Simulation summary

amorphous InGaZnO4 of low density (4.75 g/cm³), O atom (neighbours Ga at 1.87 Å (which has 4 O), Ga at 1.88 Å (4 O), Zn at 1.91 Å (4 O)), defect-free, quenched sample 5, 1 eV broadening, energy scale calibrated to ZnO's measured peak; r2SCAN with half a core hole (remark: not checked against measurements; a learned potential made the glass); O K-edge XANES peak height (absolute cross section, peak 1 of 2): 1.41 Mb; O K-edge absorption cross section at the 2nd of 2 peaks: 1.26 Mb